Crystal, Space group, Case, Functional, Result
Ca2Mn2O2SSe, P1, "Cu substituting for Mn (9-fold site), 1 in 8", DD-RSH-CAM, calculated occupied-unoccupied gap 3.196 eV; net magnetic moment of the simulation cell (spin only) 4 Bohr magnetons; largest on-site spin moment 4.257 Bohr magnetons
Ag₂CrGaF₈, "Cmmm, No. 65", "Va_F× (next to 1 Cr), 24-atom cell", HSE06 hybrid DFT, calculated occupied-unoccupied gap 1.660 eV; net magnetic moment of the simulation cell (spin only) 7 Bohr magnetons; largest on-site spin moment 3.242 Bohr magnetons
BiSb₂Te₃, "P-3m1, No. 164", "Va_Te× (next to 3 Bi and 3 Sb), 48-atom cell", rVV10, calculated occupied-unoccupied gap 0.034 eV
Ga₂B₃P₅, "Imm2, No. 44", "Sn_P (next to 1 B), 1 in 15", r2SCAN meta-GGA, calculated occupied-unoccupied gap 0.000 eV
inverse perovskite Sr₃SnO, -, "Lu_Sr, 4.17% Lu", HSE06 hybrid DFT, calculated occupied-unoccupied gap 0.000 eV
AgCd2InSe4, I-42m, "Ga substituting for In, 1 in 4", DFT-LDA, calculated occupied-unoccupied gap 0.045 eV
AuCoO₂, "P6₃/mmc, No. 194", "Ni_Co, 1 in 8", r2SCAN+rVV10, calculated occupied-unoccupied gap 0.000 eV
In₃Al₃N₄P₂, "P1, No. 1", "Se_P (next to 4 Al), 1 in 4", r2SCAN+D3(BJ)-ATM, calculated occupied-unoccupied gap 0.000 eV
Sr₂ZnTe₂F₂, "P-4m2, No. 115", "O_F (site 2 of 2), 1 in 8", r2SCAN0, calculated occupied-unoccupied gap 0.000 eV; net magnetic moment of the simulation cell (spin only) 1 Bohr magnetons; largest on-site spin moment 0.109 Bohr magnetons
hexagonal gallium telluride, -, "Pb_Te, 1 in 16", r2SCAN+D3(BJ), calculated occupied-unoccupied gap 0.000 eV
kesterite CZTSe, -, -, HSE06 hybrid DFT, calculated occupied-unoccupied gap 0.845 eV
AuBiOSe, P21, "As substituting for Se (site 1 of 2), 1 in 8", DFT-LDA, calculated occupied-unoccupied gap 0.000 eV